Calculated properties

formula, space group, method, result
MnRhPd2, P4/mmm, r2SCAN + SOC, m_orb(Mn) for M ∥ c 0.019 μ_B; m_orb(Rh) for M ∥ c 0.003 μ_B; Mn orbital moment for magnetization along the a axis 0.016 μ_B; Rh orbital moment for magnetization along the a axis 0.015 μ_B
NiRh3Ir, "P-1, #2", r2SCAN + SOC, Ni orbital magnetic moment (spin quantization axis along [0.37 1 −0.14]) 0.050 μ_B; Ir orbital magnetic moment (spin quantization axis along [0.37 1 −0.14]) -0.009 μ_B; Ni orbital magnetic moment (spin quantization axis along [0.53 0.80 1]) 0.056 μ_B; Ir orbital magnetic moment (spin quantization axis along [0.53 0.80 1]) -0.011 μ_B
Ba2CaRhO6, "Fm-3m, #225", r2SCAN + SOC, m_orb(Rh) for M ∥ c 0.011 μ_B; m_orb(O) for M ∥ c 0.006 μ_B; Rh orbital moment for magnetization along the a axis 0.012 μ_B; O orbital moment for magnetization along the a axis 0.006 μ_B
HfTaCr, "Imma, #74", r2SCAN + SOC, Cr orbital moment for magnetization along the a axis -0.158 μ_B
CrAu6Al2, Fmmm, r2SCAN + SOC, m_orb(Cr) for M ∥ c -0.031 μ_B; m_orb(Cr) for M ∥ b -0.014 μ_B
LuCrPoO6, "P-31c, #163", r2SCAN + SOC, Cr orbital magnetic moment (spin quantization axis along [0.21 0 1]) -0.028 μ_B
Co2Rh3Pt4, "C2/m, #12", r2SCAN + SOC, Co orbital magnetic moment (spin quantization axis along [1 0 −0.23]) 0.095 μ_B; m_orb(Co) for M ∥ b 0.076 μ_B
Hf2ZrFe3, "P4/mmm, #123", r2SCAN + SOC, m_orb(Hf) for M ∥ c -0.006 μ_B